First-principles data

compound & space group & theory & heat of formation [eV/atom] \\
\hline
AlTl₃F₆ & P3̄m1 & PBE & -2.50 \\
InCuCs₂Cl₆ & P6̄m2 & r²SCAN+rVV10 & -1.69 \\
BaI₆ & P4/mcc & PBE & -0.78 \\
Sr2FePtO6 & P4mm & r²SCAN+U & -1.95 \\
ThI₃F & C2/m & r²SCAN+rVV10 & -2.09 \\
Te18Cl2 & C2 & r²SCAN+D4 & -0.05 \\
ZnFeCsAs₂ & P4/nmm & r2SCAN & -0.42 \\
U₄Si₃ & C2/m & PBE & -0.31 \\
AlNiCoZr & F4̄3m & PBE & -0.54 \\
Si₃B₂C₄S & I4̄m2 & r2SCAN & -0.22 \\
NpSc₂Se₆ & Cmcm & r2SCAN & -1.55 \\
K4SrU3O12 & Im-3m & PBE & -2.83 \\
VLiSiO₄ & Imma & r²SCAN+U & -2.75 \\
Th₂RbSe₆ & Immm & r2SCAN & -1.71 \\
GaSc₂N₃ & Cmc2₁ & r2SCAN & -1.47 \\
Heusler Pd₂LiGe & - & r2SCAN & -0.58 \\
tetragonal CoBiO₃ & P4mm & r²SCAN+U+rVV10 & -1.26 \\
Ir₂TaSc & I4/mmm & PBE & -0.69 \\
GaSc₄As & I422 & r2SCAN & -0.71 \\
Bi₇Pt₆Gd₇ & R3 & r2SCAN & -1.10 \\
ZrCCl₈ & P1̄ & r²SCAN+rVV10 & -1.20 \\
La₅Ge₃As & P6₃/mcm & PBE & -0.89 \\
Au₃TlS₂ & P3̄m1 & HSE06 & -0.19 \\
LiSnTeI & P4/nmm & r²SCAN+rVV10 & -0.80 \\